Simulation summary

ferroelectric lithium niobate, chlorine in an interstitial position; HSE06 (remark: the guest may have taken a host atom's site; this charge state isn't settled); Cl–O nearest-neighbour bond length for charge +5 1.49 Å; Cl–O nearest-neighbour bond length for charge +3 1.59 Å; Cl–O nearest-neighbour bond length for charge +1 1.66 Å
magnesium aluminate spinel (Fd3̄m), chlorine in an interstitial position; r2SCAN; Cl–O nearest-neighbour bond length for charge +2 1.62 Å; Cl–O nearest-neighbour bond length for charge +1 1.63 Å